DFT results

At the r2SCAN level, Y3RuZn2 intermetallic (Cmmm) shows a real part of the dielectric function at 633 nm of 0.96 and an Im(ε) at 633 nm of 13.